At the PET-OMAD-S (machine-learned potential) level, Y2InGa [Amm2] shows a cell volume per atom of 25 Å3/atom. At the HSE06 hybrid DFT level, NiBi2 [C2/m] shows a lowest optical phonon frequency at Γ (imaginary shown as negative) of 54.91 cm^-1. At the vdW-DF3-opt1 level, AgCaGa₃ [I4̄m2] (at the lattice parameters of CaMgGa₃) shows an electronic density of states near the Fermi level (within about 0.2 eV) of 0.368 states/eV per atom. At the MACE-MPA-0 (machine-learned potential) level, CuIrSr₂ [R3m] shows a GH of 12.36 GPa, a Young's modulus (Voigt–Reuss–Hill average) of 31.91 GPa, an elastic stiffness constant C11 of 79.54 GPa, an elastic stiffness constant C12 of 32.95 GPa, an elastic stiffness constant C13 of 7.02 GPa and an elastic stiffness constant C33 of 24.75 GPa. At the CAM-B3LYP+SOC level, Cd₂GeSe₄ [I4̄2m] ((001) plane strained biaxially by +2.4%, remaining dimensions unchanged) shows a calculated lowest direct bandgap of 4.454 eV. According to DFT (PBEsol), Be₂Zr [P6/mmm] has a resistivity–mean free path product in the basal plane of 12.70 10⁻¹⁶ Ω m² and a ρλ along the c-axis of 6.774 10⁻¹⁶ Ω m². At the HISS level, N₄Nb₂TiV [Pmm2] shows a cell volume per atom of 10 Å3/atom. At the r2SCAN meta-GGA level, Mo₄Ta [I4/m] (under biaxial strain of +3.6% in the (001) plane) shows a relative change in the (001) interplanar spacing of -2.224 %. According to PET-OMat-S (machine-learned potential), CuHfInNi [F4̄3m] (under biaxial strain of -1% in the (001) plane) (remark: without LO-TO splitting) has an ω_max(Γ) of 180 cm^-1. At the r²SCAN+D3(BJ)-ATM level, GaIn₂Zr [I4/mmm] shows a cell volume per atom of 20 Å3/atom. According to SevenNet-l3i5 (machine-learned potential), Ge₆Ta₂V [C222] has a GH of 60.87 GPa, a Young's modulus (Voigt–Reuss–Hill average) of 157.2 GPa, a Poisson's ratio νH in the Hill approximation of 0.291, a longitudinal wave velocity of the polycrystalline aggregate of 4.582 km s⁻¹, a transverse sound velocity vt of the polycrystalline aggregate of 2.488 km s⁻¹ and a θD from elastic constants of 328.5 K. According to r2SCAN meta-GGA, GeSi₅ [I4̄m2] (uniaxial strain ε = -2.4% along [001]) has a ΔE vs. the undeformed cell of 4.809 meV/atom and an applied uniaxial stress (σ > 0 for tension) of -3.038 GPa.